As measured, PbS (Fm-3m) has a bulk modulus of 62.8 GPa (rocksalt (B1)). galena (PbS) in Fm-3m was studied in hybrid DFT (HSE06), where its K_0 equals 57 GPa.
Within PET-OMAD-S (machine-learned potential), La2Pd6Zn in P-3m1, #164 is found to have a K_0 of 106 GPa.
Within SevenNet-0 (machine-learned potential), Cu2CoIrS4 in Pm, #6 is found to have a K_0 of 93 GPa.
Ni5Hg in Cmmm, #65 was studied in DFT (r2SCAN) (remark: doubtful), where its K_0 equals 183 GPa.
Y8IrZn2 in C2/m, #12 was studied in PET-OMat-S (machine-learned potential), where its K_0 equals 51 GPa.
RuPt8 in I4/mmm, #139 was studied in PET-OMAD-S (machine-learned potential), where its K_0 equals 277 GPa.
Ti6Ta2Mo in P-3, #147 was studied in PET-OMat-S (machine-learned potential), where its K_0 equals 129 GPa.
Within PET-OMat-S (machine-learned potential), Ta2MoN3 in P-6m2, #187 is found to have a K_0 of 348 GPa.
VW2Fe4Ga in Pmmm, #47 was studied in DFT (r2SCAN) (remark: doubtful), where its K_0 equals 138 GPa.
Within DFT-PBEsol, AuHgS in C2/m, #12 is found to have a K_0 of 36 GPa.
CaRhBi2 in P4/nmm, #129 was studied in DFT-PBEsol, where its K_0 equals 54 GPa.
LaRhNiSi2 in P4/nmm, #129 was studied in MACE-MPA-0 (machine-learned potential), where its K_0 equals 108 GPa.